Computed values

formula; method; shortest B–Ir bond length between adsorbate and surface [Å]; shortest C–Ir bond length between adsorbate and surface [Å]; adsorbate B–C bond length [Å]
BC/Ir(211) adsorption system; rev-vdW-DF2; 2.04; 1.97; 1.52